Q: What does PET-OMat-S (machine-learned potential) give for Sr2Cr3O5 (space group Cmmm, #65)?
A: The G_Hill is 38.28 GPa, the Young's modulus (Voigt–Reuss–Hill average) is 101.1 GPa, the isotropic Poisson ratio (VRH) is 0.320, the longitudinal sound speed in the polycrystalline material is 5.554 km s⁻¹, the aggregate shear-wave velocity V_S is 2.858 km s⁻¹ and the Debye characteristic temperature from elastic data is 390.1 K.

Q: What does HSE06 give for LaAgAsF (space group P4/nmm, #129)?
A: The computed lowest direct bandgap is 0.537 eV.

Task: estimate the r2SCAN result for Ba3SnO4 (space group Amm2, #38).
Answer: formation energy -2.50 eV per atom

Task: estimate the SevenNet-l3i5 (machine-learned potential) result for CaZn3O4 (space group Cm) (P1 order with 46% unlike pairs).
Answer: mean atomic volume 13.6 Å³/atom

Task: estimate the mBJ result for C2Cl4N3P (space group Cmcm, #63) (ε_biax = +0.5% in the (001) plane).
Answer: directional harmonic mean hole mass ⟨1/m_h*⟩⁻¹ 2.507 m_e

Task: estimate the HSE06 result for Mn5Ga2Pb (space group I-4m2, #119) (remark: not the ground state).
Answer: computed VBM–CBM gap 0.00 eV

Q: What does PBEsol give for YZnGa (space group Imm2, #44)?
A: The formation energy is -0.60 eV per atom.

Q: What does HSE12s give for Fe4Co4SiGe3 (space group Pm, #6)?
A: The largest on-site spin moment is 3.224 μ_B.

Task: estimate the PET-MAD-S 1.6+D3(BJ) (machine-learned potential) result for Sb2Si3S9 (space group P63/m, #176) (ε_biax = +2% in the (0001) plane).
Answer: E(ε) − E(0) 3.421 meV/atom and mean in-plane stress (negative in compression) 1.033 GPa

Task: estimate the PBEsol result for Au5Ni4 (space group C2/m, #12) (spin-restricted).
Answer: mean atomic volume 14.1 Å³/atom

Task: estimate the PBEsol result for La4Ni6Rh2SiGe7 (space group I-42m, #121) (remark: without LO-TO splitting).
Answer: top zone-centre optical mode 305 cm-1

Task: estimate the vdW-DF result for C2H4S2 (space group Pna21, #33).
Answer: mean atomic volume 15.3 Å³/atom